Computed values

Task: estimate the harmonic phonons (r2SCAN+U, with PBEsol+U's Born charges) result for CaCuO2 (Cmcm) (element: Ca).
Answer: root-mean-square displacement of Ca along one axis at 0 K by r2SCAN+U 0.0471 Å and root-mean-square displacement of Ca along one axis at 298 K by r2SCAN+U 0.082 Å